Simulation summary

- LaAgAl$_{2}$ [R$\bar{3}$m, no. 166]: DFT (PBEsol) logarithmic average phonon frequency ω$_{log}$ 12.1 meV, London magnetic penetration depth of the defect-free crystal 68 nm, intrinsic coherence length ξ$_{0}$ 218 nm, relative spread of the superconducting gap Δ$_{k}$ across the Fermi surface 41 %, product λ⟨ω²⟩ of EPC constant and mean square phonon frequency 160 meV²
- KCa(CO3)F [P-6m2]: r2SCAN meta-GGA mass per unit volume 2.64 g/cm^3, decomposition energy (negative if stable) 0 meV per atom, E$_{coh}$ 5.47 eV/atom